First-principles data

When magnesium zinc nickel oxide (Mg2ZnNiO4) [P2/m] is calculated with r2SCAN+U, the electron mass (at 14° from [10−1]) is 0.32 m_e, the electron mass (at 13° from [101]) is 0.33 m_e and the electron mass (along b) is 0.34 m_e.